Q: What does revTPSS give for RaCaScSbO6 (F-43m)?
A: The formation energy is -2.66 eV/atom.

Q: What does rVV10 give for sodium gold iodide (NaAuI$_3$) (C2/m, #12) (remark: doubtful: it includes the strain energy of another functional's geometry)?
A: The formation energy is -0.80 eV/atom.

Task: estimate the DFT (PBEsol) result for Mg3CdAsSe2I (P1).
Answer: formation energy -0.82 eV/atom

Q: What does MACE-MPA-0 (machine-learned potential) give for Cs2SeTe2 (Cmc21) (remark: doubtful: it relaxed to a cell whose proportions differ from the given one's by over 8%)?
A: The formation energy is -0.79 eV/atom.

Q: What does SOGGA give for ordered MgSb$_{1.5}$As$_{0.5}$ (Cm, #8) (remark: doubtful: it includes the strain energy of another functional's geometry)?
A: The formation energy is -0.13 eV/atom.

Task: estimate the vdW-DF result for CoTeBr (Pmmn, #59) (remark: doubtful: it includes the strain energy of another functional's geometry).
Answer: formation energy -0.19 eV/atom

Task: estimate the r2SCAN+D3(BJ) result for molybdenum rhenium sulfide (MoReS$_4$) (Cm, #8).
Answer: formation energy -0.79 eV/atom

Task: estimate the r2SCAN+rVV10 result for the Fe-Pt-Ni compound FePt$_4$Ni$_7$ (P$\bar{1}$, #2) (remark: doubtful: it includes the strain energy of another functional's geometry).
Answer: formation energy -0.13 eV/atom

Task: estimate the rSCAN result for C15 NbCr$_2$ (Fd$\bar{3}$m, #227) (remark: doubtful: it includes the strain energy of another functional's geometry).
Answer: formation energy 0.16 eV/atom
When it is measured, the formation enthalpy is -5 kcal/mol (298 K).

Q: What does vdW-DF-C09 give for ordered GaP$_{0.5}$Sb$_{0.5}$ (Pmn2$_1$, #31)?
A: The formation energy is -0.18 eV/atom.

Q: What does PET-OMAD-S (machine-learned potential) give for Ti$_6$VMoC$_6$N$_2$ (Pm, #6)?
A: The formation energy is -1.07 eV/atom.

Task: estimate the SCAN result for silver aluminum tin selenide (AgAlSnSe$_4$) (Imma, #74) (remark: doubtful: it includes the strain energy of another functional's geometry).
Answer: formation energy -0.52 eV/atom